Computed values

Task: estimate the DD-r2SCAN result for Cd_Si in zinc blende Si0.5Ge0.5 (an ordered alloy, in its lowest form at each charge) (remark: not checked against measurements).
Answer: isotropic principal value of the elastic dipole (positive if it expands the crystal) (charge -2, Fermi level at the valence band top) 6.3 eV